DFT results

We ran r2SCAN+rVV10 on a (0001)-cut slab of B4 (wurtzite, P63mc) ZnO with 7 cationic layers and vacuum on both sides (p(2×2), +P face capped with 2 OH⁻ and −P face with 2 H⁺, 1 Ca on Zn sites per 36 Å², dopants in the central layers) (remark: not checked against measurements) and found that its solution energy (taking up rock-salt CaO and giving off wurtzite ZnO) is 0.787 eV per Ca.